A dilute Ti impurity in MoW3 in Fm-3m was studied in r²SCAN, where its heat of solution of Ti equals -0.91 eV, its heat of solution of Ti at saturation equals -0.10 eV and its change of volume by one atom of Ti equals -0.6 Å³.